Simulation summary

Q: What does LAK give for AuRhLa₂ (R3m)?
A: The average DOS within approximately ±0.2 eV of the Fermi level is 0.538 states/eV per atom and the mean magnitude of the group velocity on the Fermi surface is 3.031 10⁵ m/s.

Task: estimate the PBEsol result for AlCu₂Mo (P4mm).
Answer: average DOS within approximately ±0.2 eV of the Fermi level 0.396 states/eV per atom, mean magnitude of the group velocity on the Fermi surface 5.228 10⁵ m/s, modulus of rigidity (Hill average) 69.24 GPa, Young's modulus (Voigt–Reuss–Hill average) 183.9 GPa, second-order elastic constant C11 272.3 GPa and second-order elastic constant C12 121.8 GPa

Task: estimate the mBEEF result for NiB (P63/mmc).
Answer: average DOS within approximately ±0.2 eV of the Fermi level 0.445 states/eV per atom and mean magnitude of the group velocity on the Fermi surface 4.534 10⁵ m/s

Task: estimate the r2SCAN result for VTi₃C₂Si₂ (P3m1) (on the lattice of Ti3VC2Ge2).
Answer: average DOS within approximately ±0.2 eV of the Fermi level 0.562 states/eV per atom